Simulation summary

EuMg2Bi2 (#164); PBE; bulk modulus: 34 GPa